Simulation summary

DFT-PBEsol run on dimerized Si(100) slab (2×1 reconstruction, one terminal H per dimer atom), band of the antisymmetric Ru-C stretch of CH bonded to two C and Ru (mixed with the skeletal bend at CH bonded to two C and Ru; one mode per cell) at the reacting site after the step Si-H* + RuCp2 → Si-Ru(C5H5)* + CpH, 1.2 nm² cell (remark: not checked against measurements; the product may have lower forms) finished: infrared intensity I_⊥ (per cell, field perpendicular to the surface plane) = 1.6 km/mol
DFT-PBEsol run on (101) surface of α-cristobalite SiO2 with 4.9 NH2 groups per nm², band of the symmetric N-H stretch of weakly hydrogen-bonded NH2 bonded to Si (one mode per cell) at the reacting site before the step N-H* + SiMe3(NMe2) → N-SiMe3* + HNMe2, 1.6 nm² cell (remark: not checked against measurements; one of several forms of this termination; rough, from few k-points) finished: IR intensity per cell summed over both in-plane directions = 350 km/mol